Computed values

DFT-PBEsol run on monoclinic ordered Mg₀.₆Cd₀.₂Hg₀.₂S₀.₂Se₀.₈ (Pm), biaxially strained by +2.4% in the (001) plane, cell otherwise fixed finished: average nearest-neighbor distance = 2.586 angstrom, shortest Cd–neighbor distance in the first coordination shell = 2.622 angstrom, longest Cd–neighbour distance in the first coordination sphere = 2.672 angstrom
DFT (LDA) run on monoclinic cobalt monogermanide, biaxially strained by +2.4% in the (001) plane, cell otherwise fixed finished: average nearest-neighbor distance = 2.376 angstrom, shortest Co–neighbor distance in the first coordination shell = 2.365 angstrom, longest Co–neighbour distance in the first coordination sphere = 2.710 angstrom
DFT-PBEsol run on monoclinic CoPt₅Si₂Ge (Pm), biaxially strained by +2% in the (001) plane, cell otherwise fixed finished: average nearest-neighbor distance = 2.412 angstrom, shortest Co–neighbor distance in the first coordination shell = 2.345 angstrom, longest Co–neighbour distance in the first coordination sphere = 2.408 angstrom
DFT (LDA) run on thenardite (sodium sulfate) (Fddd), uniaxial strain ∥ [100]: +3%, transverse dimensions constant finished: average nearest-neighbor distance = 1.715 angstrom, shortest Na–neighbor distance in the first coordination shell = 2.287 angstrom, longest Na–neighbour distance in the first coordination sphere = 2.451 angstrom
DFT-PBEsol run on Ba2SnTiO6 (P4/mmm), on the lattice of Pb2SnTiO6 finished: average nearest-neighbor distance = 2.150 angstrom, average Ba-site bond length (first coordination sphere) = 2.835 angstrom
DFT-PBEsol run on trigonal HfSi₂C₃ (P3m1), fixed TiSi₂C₃ cell finished: average nearest-neighbor distance = 1.881 angstrom, mean distance between the hafnium site and the 4 closest atoms = 2.059 angstrom
DFT-PBE run on tetragonal ordered Ba₀.₅Ca₀.₅SnO₃ (P4/mmm), fixed BaPbSn₂O₆ cell finished: average nearest-neighbor distance = 2.234 angstrom, mean distance between the calcium site and the 12 closest atoms = 2.893 angstrom
DFT-PBEsol run on tetragonal AlPtMo₆ (P4̄m2), uniaxial strain ∥ [100]: +3%, transverse dimensions constant finished: average nearest-neighbor distance = 2.547 angstrom, shortest Pt–neighbor distance in the first coordination shell = 2.766 angstrom, longest Pt–neighbour distance in the first coordination sphere = 2.831 angstrom